Compound	Symmetry	Case	Theory	Remark	Result
w-aluminum nitride	-	defect pair of a Hf-for-Al substitution and an interstitial H atom, charge +1, spin 1/2, about Cs symmetry, nucleus: Hf with 5 N at 2.03 to 2.92 Å and 1 H at 2.08 Å, part of the defect, 2.08 Å from the atom with the most spin	HSE06	this charge is never the stable one; the isotropic part lacks core polarization	smallest-magnitude principal value of the ¹⁷⁷Hf hyperfine tensor 1.34 MHz; ¹⁷⁷Hf HFC principal value Aii (second largest in magnitude) -33.2 MHz; ¹⁷⁷Hf principal hyperfine coupling constant (largest in magnitude) -33.5 MHz
Si DB with Si_2O backbonding near the SiO2/Si(001) interface	-	1.2 Å into the Si from interface 1, total charge +1, reaction: Si-H + H on an anion → bare Si + H2	HISS	one path at one site in one model; the same calculation in HSE06 missed its lab check	reverse energy barrier 0.64 eV
Ta4N3	I4/mmm	C migration by the interstitial mechanism, on the way C takes a site of N and pushes that atom out	RPBE on rescaled r2SCAN geometries	not checked against measurements; a lower path may have been missed	diffusion barrier in the (001) plane without zero-point correction 4.08 eV; diffusion barrier in the (001) plane with r2SCAN zero-point correction 4.06 eV
Si-rich a-SiN:H with 13 at.% H (Si52N56H16 model)	-	reaction Si-Si + HCl → Si-Cl + H-Si of one molecule with one Si-Si bond, at the bond with the lowest transition state found	PBE0-D3(BJ) on r2SCAN+rVV10 geometries	barely checked against measurements; the glass is a bond-switching model; probably about 0.2 eV too low, to judge by coupled cluster on molecules; the molecule may have easier ways to react; the attacked bond doesn't fully break; a higher saddle may lie on the way	activation energy relative to the molecule's lowest-energy state next to the bond 1.28 eV